First-principles data

We ran r2SCAN meta-GGA on a (010)-oriented orthorhombic Ga2CrSb2 surface (space group Ibam) (d_slab = 5.8 Å) and found that its density of electronic states g(E) within roughly 0.2 eV on either side of the Fermi level is 0.288 states/eV per atom and its largest on-site spin moment is 2.443 Bohr magnetons.
When a (100)-oriented tetragonal CoVSrP2 surface (space group I-4m2) (d_slab = 5.7 Å) is calculated with r2SCAN meta-GGA, the density of electronic states g(E) within roughly 0.2 eV on either side of the Fermi level is 0.497 states/eV per atom, the spin polarization P close to the Fermi level is 30.54 % and the largest on-site spin moment is 1.901 Bohr magnetons.